Task: estimate the r²SCAN+rVV10 result for Sr<sub>4</sub>Bi<sub>2</sub>ScAlO<sub>12</sub> in P-1, triclinic.
Answer: shear modulus 79 GPa and Young's modulus 202 GPa

Task: estimate the DFT-r2SCAN result for the lanthanum gallium chromium oxide La<sub>3</sub>Ga<sub>2</sub>CrO<sub>9</sub> in P2<sub>1</sub>2<sub>1</sub>2<sub>1</sub>, orthorhombic.
Answer: theoretical least direct gap 3.14 eV

Task: estimate the DFT-r2SCAN result for the gadolinium nickel oxide GdNi<sub>7</sub>O<sub>12</sub> in Im-3, cubic (remark: the magnetic order is undecided).
Answer: largest atomic moment 6.92 μB, magnetisation 0.00 T, size of the spin polarisation at Fermi level 91 % and lead of parallel spins over the best other order 0.0 meV per magnetic atom

Q: What does DFT-r2SCAN give for a (11-1)-oriented surface of barium niobium fluoride Ba<sub>4</sub>Nb<sub>3</sub>F<sub>23</sub> in Cc, monoclinic?
A: The surface energy is 0.4 J/m2.

Task: estimate the DFT-r2SCAN result for CuHgBe5AlTe8 in P-42m.
Answer: shear modulus 32 GPa and Young's modulus 80 GPa

Task: estimate the HSE06, as a correction to r²SCAN+rVV10 result for the Li<sub>2</sub>CdSiSe<sub>4</sub>(001) surface in I-42m, tetragonal (against: water) (remark: about 1.3 eV more on a face of like energy).
Answer: ionisation energy by HSE06 5.18 eV and electron affinity by HSE06 2.09 eV

Task: estimate the r²SCAN, against HSE06's band edges result for a H interstitial defect (H<sub>i</sub>) in cesium magnesium bismuth telluride CsMg<sub>2</sub>BiTe in Pnma, orthorhombic (remark: relaxed again to a volume 10% larger than its try's).
Answer: defect's donor level, below the conduction-band bottom 1.20 eV, defect's acceptor level, above the valence-band top 0.39 eV, defect's deepest level, from the nearer band edge 0.39 eV and formation energy of interstitial H⁺ at the valence-band top 1.26 eV

Task: estimate the r²SCAN+U+rVV10 result for the (11-20) surface of MoO3 in P63/m.
Answer: surface energy 0.4 J/m2

Q: What does DFT-r2SCAN give for the potassium tungsten nitride KW<sub>2</sub>N<sub>3</sub> in P-6m2, hexagonal?
A: The density is 10.78 g/cm³, the energy above competing phases is 12 meV/atom, the cohesive energy is 5.75 eV/atom and the states at Fermi level is 0.15 per eV per atom.

Task: estimate the DFT-r2SCAN result for the gadolinium gallium oxide Gd<sub>16</sub>Ga<sub>8</sub>O<sub>35</sub> in P1, triclinic.
Answer: bulk modulus 127 GPa

Q: What does DFT-r2SCAN give for a neutral Mg-site vacancy (V<sub>Mg</sub>) in intermetallic CaMg<sub>2</sub>Pt in Pnma, orthorhombic?
A: The change of the net moment by a vacancy is 0.00 μB.

Q: What does DFT-r2SCAN give for La3Ta3N8 in P4/mmm?
A: The net moment is 0.0 μB/atom.

Q: What does DFT-r2SCAN give for La<sub>2</sub>Co<sub>2</sub>Si<sub>2</sub>I in P-4m2, tetragonal?
A: The energy of formation is -0.9 eV/atom.

Q: What does DFT-r2SCAN give for CsLa<sub>4</sub>AlTiTa<sub>4</sub>O<sub>20</sub> in P-1, triclinic?
A: The mean surface energy of the equilibrium shape is 0.39 J/m², the share of the equilibrium shape on its main form of face is 75 %, the flatness of the equilibrium shape is 5.65, the elongation of the equilibrium shape is 1.03, the sphericity of the equilibrium shape is 0.57 and the formation energy of a 5 nm particle is -3.287 eV per atom.

Task: estimate the r²SCANh result for the magnesium cadmium nitride Mg<sub>45</sub>Cd<sub>3</sub>N<sub>32</sub> in R3, rhombohedral.
Answer: theoretical band gap 2.5 eV

Q: What does DFT-r2SCAN give for the potassium tantalum selenide K<sub>4</sub>Ta<sub>2</sub>Se<sub>9</sub> in P-1, triclinic?
A: The volume is 32 Å³/atom.